Simulation summary

| Crystal | System | Method | Remark | Ns↑ − Ns↓ in the atom's PAW sphere [electrons] | p contribution to the atom's net spin in its projector augmented-wave (PAW) sphere [electrons] | Spin-up minus spin-down d occupation in the atom's PAW sphere [electrons] |
|---|---|---|---|---|---|---|
| amorphous InGaZnO4 (cooled at 270 K/ps) | In atom (neighbours O at 2.00, 2.05 and 2.15 Å; nearest metal Zn at 3.01 Å; 1.62 Å from the defect) with the most spin in its sphere at an O vacancy (charge +1; the missing O was bonded to 1 In and 3 Zn; nearest metals In at 1.6 Å, Zn at 1.9 Å, Zn at 2.3 Å, Zn at 2.4 Å and Ga at 3.6 Å) | LAK on r²SCAN geometries | a learned potential made the glass; this form is never the stable one in HSE06 | 0.072 | 0.081 | 0.005 |